DFT results

## Ta2WN3 (R32)
r²SCAN results
E_form: -0.97 eV atom⁻¹

## Ti2MoS5Se (P3m1)
r²SCAN+rVV10 results
lowest q = 0 optical phonon frequency ν_opt (minus sign if imaginary): 30.40 cm⁻¹

## Rb3BrI2 (P-3m1)
N12 results
remark: without LO-TO splitting
highest optical phonon frequency at Γ: 89 cm⁻¹

## Ga2Te5 (I4/m), +2.4% shear strain between [001] and [110]
PET-MAD-S 1.6 (machine-learned potential) results
E_strain: 0.920 meV atom⁻¹
shear component of the stress tensor: 0.368 GPa

## ordered Hf0.8Zr0.2 (I4/m)
GGA-PBEsol results
E_form: 0.06 eV atom⁻¹

## Hf4AsC2S (P-6m2)
HSE03 results
calculated energy band gap: 0.00 eV

## intermetallic Ti2MoAu (P4/mmm)
HSE results
density of states within about 0.2 eV of the Fermi energy: 0.618 states/eV per atom
average Fermi velocity: 4.007 10⁵ m/s

## DyFe2O6 (P-31m)
HSE results
calculated energy band gap: 0.00 eV

## calcium gold oxide (CaAuO2) (C2/m)
WC results
hole effective mass m_h* harmonically averaged over directions: 0.619 m_0

## strontium monoxide (P63/mmc), P63/mmc symmetry prior to optimization
HSE results
calculated E_g^dir: 3.931 eV
measured: SrO (phase not stated): smallest direct gap 5.79 eV (2 K, at X)

## In3Ga2AsSb4 (R3m), -2.25% uniaxial strain along [0001]
GGA-PBEsol results
volume per atom: 30.5 A^3/atom

## Al2NP (Cm)
r²SCAN results
E_form: -0.97 eV atom⁻¹

## vacancy-ordered double perovskite cesium hexabromoplatinate(IV)
r²SCAN results
ρ: 4.960 g cm⁻³
average distance from each atom to its closest neighbor: 2.791 Å
a-axis length: 10.80 Å
average nearest-neighbor distance at the 6-coordinate Pt site: 2.496 Å
measured: a = 10.63 Å (K2PtCl6 type, cubic, X-ray powder diffraction)

## B19′ NiTi, +2% [100] uniaxial strain, lateral dimensions fixed
HSE results
calculated energy band gap: 0.00 eV
measured: unstrained NiTi (martensite, P21/m): band gap 0 eV (metallic, no gap)

## intermetallic Ta3Cr (Pm-3n)
rMS-RPBEl results
density of states within about 0.2 eV of the Fermi energy: 0.847 states/eV per atom
spin polarisation near the Fermi level: -19.95 %
largest on-site spin moment: 2.230 Bohr magnetons

## K2CdBr2Cl2 (C2/m)
LDA results
hole effective mass m_h* harmonically averaged over directions: 0.996 m_0
arithmetic mean of the Voigt and Reuss shear moduli: 10.62 GPa
polycrystalline Young's modulus (Hill): 27.51 GPa
highest Gamma-point phonon wavenumber of the calculated cell: 244.2 cm⁻¹
ν_H: 0.296
polycrystalline longitudinal sound velocity: 3.206 km/s

## AlB2N3 (P3m1), +2% biaxial strain in (11-20), no Poisson relaxation
TASK results
calculated E_g^dir: 5.375 eV

## Al6P3AsSb2 (P3m1), +1% [0001] uniaxial strain, lateral dimensions fixed
revTPSS results
E_strain: 1.055 meV atom⁻¹
σ_uniaxial (tensile > 0): 1.452 GPa

## intermetallic CrRh4 (I4/m), ε_[100] = +0.5%, uniaxial
GGA-PBEsol results
density of states within about 0.2 eV of the Fermi energy: 1.133 states/eV per atom
spin polarisation near the Fermi level: 10.06 %
largest on-site spin moment: 1.564 Bohr magnetons
E_strain: 0.346 meV atom⁻¹
σ_uniaxial (tensile > 0): 1.673 GPa

## magnesium ruthenium copper silicide (MgRuCuSi) (F-43m)
r²SCAN results
density of states within about 0.2 eV of the Fermi energy: 0.412 states/eV per atom
average Fermi velocity: 6.689 10⁵ m/s
direction-averaged Drude plasma frequency: 6.352 eV
mean ρ_0 × λ over crystal directions: 8.836 10⁻¹⁶ Ω m²

## Ti2Te (P63/mmc)
BEEF-vdW results
density of states within about 0.2 eV of the Fermi energy: 0.734 states/eV per atom

## lithium calcium phosphide (LiCaP) (P-6m2)
PBE0 results
calculated E_g^dir: 2.754 eV

## titanium carbide (Ti3C2) (R-3m)
r²SCAN results
volume per atom: 12.1 A^3/atom

## scandium titanium phosphide (ScTiP2) (R-3m), pressurized to 15 GPa
HSE results
volume per atom: 15.1 A^3/atom